DFT results

[GGA-PBEsol] tetragonal calcium titanate, -0.75% [001] uniaxial strain: E_strained − E_unstrained = 0.687 meV per atom, axial stress under uniaxial loading (tensile positive) = -2.488 GPa
[PET-OMat-S (machine-learned potential)] NpSn₃ [No. 221], biaxial ε∥ = +1.5%, (001) plane: E_strained − E_unstrained = 0.658 meV per atom, average in-plane stress (σxx + σyy)/2 (tensile > 0) = 0.418 GPa
[mBEEF] SnPtO4 [Cmmm], +1.5% biaxial strain in the (100) plane: E_strained − E_unstrained = 8.030 meV per atom, average in-plane stress (σxx + σyy)/2 (tensile > 0) = 8.426 GPa
[AM05] SnInBiTe4, sheet, +1% uniaxial strain along a shortest lattice vector: E_strained − E_unstrained = 0.290 meV per atom, 2D uniaxial stress σ (positive in tension) = 0.510 N/m
[GGA-PBEsol] Rb2LiAuH6 [I4/mmm], -1% uniaxial strain along [100]: E_strained − E_unstrained = 0.192 meV per atom, axial stress under uniaxial loading (tensile positive) = -0.296 GPa
[OFR2] hexagonal close-packed aluminum, -1.6% [0001] uniaxial strain (remark: doubtful: the k-mesh, or the interpolation on it, may be too coarse): E_strained − E_unstrained = 2.715 meV per atom, axial stress under uniaxial loading (tensile positive) = -3.336 GPa
[HSE] Cs2NaYbCl6 [Fm-3m], +2.4% biaxial strain in the (001) plane (remark: doubtful: two programs disagree under PBEsol): E_strained − E_unstrained = 3.575 meV per atom
[PET-MAD-S 1.6 (machine-learned potential)] Li₂ZnTi₃O₈ [No. 198], biaxial ε∥ = -0.8%, (001) plane: E_strained − E_unstrained = 0.728 meV per atom, average in-plane stress (σxx + σyy)/2 (tensile > 0) = -1.445 GPa
[PET-OMat-S (machine-learned potential)] Pd₇Sn₃ [No. 12], (001) plane strained biaxially by +3%, remaining dimensions unchanged: E_strained − E_unstrained = 24.56 meV per atom, average in-plane stress (σxx + σyy)/2 (tensile > 0) = 7.075 GPa
[SevenNet-l3i5 (machine-learned potential)] Ni3Sn4 [C2/m], -3.6% uniaxial strain along [100], other dimensions held: E_strained − E_unstrained = 10.35 meV per atom, axial stress under uniaxial loading (tensile positive) = -5.306 GPa
[EAM (force field)] TaCoNi₂ [No. 38], biaxial ε∥ = -1.5%, (001) plane: E_strained − E_unstrained = 5.839 meV per atom, average in-plane stress (σxx + σyy)/2 (tensile > 0) = -5.260 GPa
[PET-MAD-S 1.6 (machine-learned potential)] Cd₄Te₃Se [No. 215], (001) plane strained biaxially by +1.6%, remaining dimensions unchanged: E_strained − E_unstrained = 4.381 meV per atom, average in-plane stress (σxx + σyy)/2 (tensile > 0) = 1.266 GPa
[r²SCAN] AgPS [Pnma], +1.5% shear strain between [010] and [100]: E_strained − E_unstrained = 0.068 meV per atom, σ_shear = 0.072 GPa
[GGA-PBEsol] KTaO3 [Pm-3m], +1% biaxial strain in the (110) plane: E_strained − E_unstrained = 2.934 meV per atom, average in-plane stress (σxx + σyy)/2 (tensile > 0) = 3.899 GPa
[r²SCAN] Y3Ni2Ag3 [P-62m], -1% biaxial strain in the (0001) plane: E_strained − E_unstrained = 1.465 meV per atom, average in-plane stress (σxx + σyy)/2 (tensile > 0) = -1.216 GPa
[PET-OMat-S+D3(BJ) (machine-learned potential)] Mg₂AlSbN₄ [No. 31], +1.5% strain along the [001] axis, no transverse cell relaxation: E_strained − E_unstrained = 2.050 meV per atom, axial stress under uniaxial loading (tensile positive) = 3.534 GPa
[PET-MAD-S 1.6 (machine-learned potential)] Nb₆Cr [No. 12], biaxial ε∥ = +2%, (010) plane: E_strained − E_unstrained = 8.987 meV per atom, average in-plane stress (σxx + σyy)/2 (tensile > 0) = 4.171 GPa
[PET-OMat-S+D3(BJ) (machine-learned potential)] NaAlSe₂ [No. 122], +1.6% [110] uniaxial strain: E_strained − E_unstrained = -0.417 meV per atom, axial stress under uniaxial loading (tensile positive) = -0.411 GPa
[PET-OMat-S (machine-learned potential)] CuZnO₂ [No. 156], +2% strain along the [1-100] axis, no transverse cell relaxation: E_strained − E_unstrained = 2.678 meV per atom, axial stress under uniaxial loading (tensile positive) = 3.360 GPa
[r²SCAN] BaSr3Pt4Te4 [C2/m], -1% uniaxial strain along [010]: E_strained − E_unstrained = 0.618 meV per atom, axial stress under uniaxial loading (tensile positive) = -0.790 GPa
[HSE] Mg₂TiO₄ (magnesium orthotitanate) [No. 74], (010) plane strained biaxially by -2.4%, remaining dimensions unchanged (remark: doubtful: two programs disagree under PBEsol): E_strained − E_unstrained = 15.17 meV per atom
[EAM (force field)] W2Mo [Cmcm], +0.8% biaxial strain in the (001) plane: E_strained − E_unstrained = 3.210 meV per atom, average in-plane stress (σxx + σyy)/2 (tensile > 0) = 3.984 GPa
[EAM (force field)] CoCuAuNi2 [P4mm], +0.8% biaxial strain in the (001) plane: E_strained − E_unstrained = 0.430 meV per atom, average in-plane stress (σxx + σyy)/2 (tensile > 0) = 0.678 GPa
[r²SCAN] B1 yttrium nitride, biaxial ε∥ = -1.6%, (110) plane: E_strained − E_unstrained = 9.611 meV per atom, average in-plane stress (σxx + σyy)/2 (tensile > 0) = -6.490 GPa